| formula | system | theory | remark | position of the +2/+1 charge transition level relative to the valence-band maximum of 4H-SiC [eV] |
|---|---|---|---|---|
| V_Si near the SiO₂/4H-SiC(11̄00) interface | 1.9 Å past interface 1 into 4H-SiC, position bonded to 4 carbon atoms | r2SCAN | one site in one model; the defect moves or rebonds away from this site; its rebonding leaves an atom further out short of a bond; the same calculation in HSE06 missed its lab check | 0.68 |